First-principles data

Task: estimate the HSE06@PBE result for a sheet of BiSbTe3 (space group R3m) (1 layer) (remark: doubtful).
Answer: electron affinity 4.0 eV